{"compound": "oxygen vacancy near the a-HfO₂/a-In₃GaZn₂O₈ interface", "system": "0.5 Å into the amorphous In3GaZn2O8 from interface 2, total charge 0, reaction: the O vacancy + H2 → 2 H on its cations", "method": "r2SCAN", "remark": "one path at one site in one model; may include a change elsewhere in the stack; a lower spin state wasn't relaxed; not checked against measurements", "apparent activation energy relative to the separated neutral site and gas-phase H₂ [eV]": 1.65}